DFT results

Within HISS, As on N's site next to interstitial N in wurtzite GaN [P63mc] (net spin 0 μB at charge +3 and 1 μB at charge +2) (remark: it has rearranged away from the named sites; one charge is never the lowest (negative U); this method missed its lab check) is found to have a (3+/2+) charge transition level above the VBM of 1.94 eV and a (3+/2+) charge transition level below the CBM of 2.12 eV. Within r2SCAN on PBEsol geometries, randomly placed Cu atoms on Ru sites in Ru [P63/mmc] (3.1 per 100 lattice sites) is found to have an electronic density of states at the Fermi energy, N(E_F) of 0.81 states/(eV atom). complex of Ni_W and a nearby H adatom in unsupported monolayer 2H-WSe2 was studied in HSE06 (remark: a hybrid suits the metal reservoir poorly; not checked against measurements), where its formation energy when neutral (from fcc Ni, H2 gas and bcc W) equals 3.46 eV. The etch step (*NH)2(*O)SiF + HF(g) + H2O(g) → (*NH)2SiF2 + *OH + H2O(g) (HF breaking the Si-O back bond, with H2O as the proton's relay; NH in place of two of the site's O neighbours) on α-cristobalite SiO2(101) slab terminated by 4.9 single Si–OH groups per nm² of surface (simulation box with 1.63 nm² in-plane area) was studied in transition-state theory on rev-vdW-DF2//r2SCAN+rVV10 (remark: r2SCAN+rVV10 missed its lab check on barriers; a lower path may exist), where its base-10 logarithm of the first-order rate constant in s⁻¹ for reaction of the adsorbed reactant at 25 °C equals -20.6, its base-10 logarithm of the first-order rate constant in s⁻¹ for reaction of the adsorbed reactant at 250 °C equals -7.1 and its base-10 logarithm of the first-order rate constant in s⁻¹ for reaction of the adsorbed reactant at 600 °C equals 0.1. Within r2SCAN on HSE06 geometries, Hf-site La complexed with Hf-site Ta (La_{Hf}–Ta_{Hf}) in orthorhombic HfO2 [Pca2_1] (charge -3, spin 1/2, about C1 symmetry, nucleus: O with 1 Ta at 2.05 Å, 2 Hf at 2.07 Å and 1 La at 2.57 Å, 2.05 Å from the atom with the most spin) (remark: the electron may be partly the host's own; the sign means little, as η is near 1) is found to have a ¹⁷O quadrupolar coupling constant C_Q of -1.29 MHz. Si migration by the vacancy mechanism in HfC [Fm-3m] (on C's site, paired with a vacancy of C) was studied in PBEsol on r2SCAN geometries (remark: not checked against measurements; activation energies built on it missed their lab check), where its barrier to long-range 3D migration equals 3.00 eV and its maximum saddle-point energy of the dopant-moving jumps, with the lowest dopant–vacancy pair as zero equals 2.86 eV. Within r2SCAN+rVV10 on rescaled rev-vdW-DF2 geometries, inward diffusion of O at the Si-terminated C49-TiSi2(021) surface (axes a < c < b, the most weakly bound atom of an adsorbed layer of 4.9 O atoms/nm² (4 per cell), with the others left on the surface, from its most stable site on the surface to that up to 2.37 Å deep) (remark: not checked against measurements; the real surface would probably be partly covered by its own adatoms) is found to have an overall activation energy (no ZPE) of 2.35 eV. the reaction Ir(CH2CHCHCH2)(Cp)* → Ir(CH2CHCHCH2)* + (Cp)* on Ir(111) precovered with 1.9 (Cp) per nm² (slab area 1.61 × 10⁻¹⁴ cm² per cell) was studied in harmonic transition-state theory on r2SCAN+rVV10//rev-vdW-DF2 (remark: the same calculation in rev-vdW-DF2 missed its lab check on clean surfaces' barriers; the layer has a lower arrangement that the search missed; DFT didn't follow the whole path; may be too fast, as any rise to the separated fragments isn't counted), where its 200 °C forward rate constant, log10(k/s⁻¹) equals 2.4, its 300 °C forward rate constant, log10(k/s⁻¹) equals 4.3 and its 400 °C forward rate constant, log10(k/s⁻¹) equals 5.7. the dissociation of adsorbed MoO2Cl2 into adsorbed MoOCl2 and O on Al-precovered Mo(321) (5.4 Al atoms per nm²) (slab area 1.11 × 10⁻¹⁴ cm² per cell) was studied in optB88-vdW//rev-vdW-DF2 (remark: the same calculation in rev-vdW-DF2 missed its lab check on clean surfaces' barriers; it may split as it lands), where its reaction barrier measured from the adsorbed reactant equals 0.40 eV. Within PBE0-D3(BJ)//ωB97X-D3(BJ), the gas-phase ion-pair formation e⁻ + MnCp(CO)2(CNMe) → MnCp(CO)(CNMe)⁻ + CO⁺ + e⁻ (CNMe: methyl isocyanide) (remark: not checked against measurements; the double hybrid and the other functionals disagree) is found to have a reaction threshold energy from thermochemistry at 0 K of 14.94 eV. a bilayer of GaSe-type GaInS2 (S-Ga-In-S from the bottom) on SnSe2 in AbC BaaB stacking (sites labeled bottom to top, uppercase for anions and lowercase for cations, strained to the same lattice parameter) was studied in HSE06-D3(BJ) on r2SCAN+rVV10 geometries (remark: not checked against measurements), where its electrostatic potential jump from the vacuum below to the vacuum above equals -375.4 mV. the surface reaction SiH2I2* → SiHI2* + H* on silicon-terminated NiSi2(111) precovered with 1.7 PF3/nm² (slab area 1.15 × 10⁻¹⁴ cm² per cell) was studied in optB88-vdW//rev-vdW-DF2 (remark: the same calculation in rev-vdW-DF2 missed its lab check on clean surfaces' barriers; any barrier to entering the layer is left out), where its TS energy vs. gas-phase reactant equals -0.08 eV. Within rev-vdW-DF2, Rh(Me-amd)(CO)2 adsorbed on Rh(111) precovered with 10.2 O per nm² (1.57 nm² cell, Me-amd: N,N'-dimethylacetamidinate) is found to have a shortest Rh-Rh bond length at the adsorbate/surface interface of 2.61 angstrom, a shortest N-Rh distance (adsorbate N, surface Rh) of 2.19 angstrom, a shortest C-Rh distance (adsorbate C, surface Rh) of 1.96 angstrom, a longest Rh-N bond length in the adsorbate of 2.11 angstrom, a longest C-N bond length in the adsorbate of 1.48 angstrom and a longest Rh-C bond length in the adsorbate of 2.53 angstrom. an extra Sn atom in amorphous Ni60Nb40 (relaxed from the largest voids, mean over sites) was studied in PBEsol on r2SCAN geometries (remark: not checked against measurements; a learned potential made the glass), where its dissolution energy relative to bulk Sn equals 0.47 eV. Within r²SCAN, the 15 O atoms (those within 4 Å of the defect) at an O vacancy holding one H (charge +1; as H on metal; the missing O was bonded to 1 In and 3 Zn; nearest metals Zn at 2.1 Å, Zn at 2.2 Å, Zn at 2.4 Å, In at 2.4 Å and Zn at 3.1 Å) in amorphous In-Zn oxide (In:Zn = 1:5) (remark: not checked against measurements; a learned potential made the glass; without the cell's charged background, about 0.2 eV higher per unit of positive charge) is found to have a mean initial-state ΔE_B(O 1s) relative to the same atoms with no defect of 0.19 eV. Within r2SCAN+rVV10, the reaction Sn-O + HCl → Sn-Cl + H-O of one molecule with one Sn-O bond in amorphous SnO2 (at one 2.22 Å bond picked as typical, with the attacked Sn bonded to 7 O, and the leaving O to 3 Sn at angles of 113° and 139° to the bond) (remark: this method missed its lab check on reaction energies; a learned potential made the glass; other bonds change too; the search is unsure in glasses with a metal; the molecule falls apart with no barrier; the attacked bond doesn't fully break) is found to have a reaction free energy ΔG (T = 25 °C, p = 1 bar for each gas) of 2.74 eV, a reaction free energy ΔG (T = 400 °C, p = 1 bar for each gas) of 3.37 eV and a reaction free energy ΔG (T = 900 °C, p = 1 bar for each gas) of 4.18 eV.